crystal; system; theory; remark; result
interstitial hydrogen near the SiO2/Si(111) heterointerface; 0.1 Å inside a-SiO2 from interface 1, Si coordination number 2 (q = +1) and 1 (q = -1); r²SCAN; "one site in one model; a metastable level in HSE06; its rebonding leaves an atom further out short of a bond; the same calculation in HSE06 missed its lab check"; ε(0/-1) − E_VBM, Si 0.31 eV
a Si vacancy near the interface of Si2N2O on Si(001); 3.5 Å into the Si from interface 2, at a site bonded to 4 Si; HISS; "one site in one model; includes a wider rearrangement of the stack; the carrier is trapped on other atoms nearby; the same calculation in HSE06 missed its lab check"; ε(-1/-2) − E_VBM, Si 1.34 eV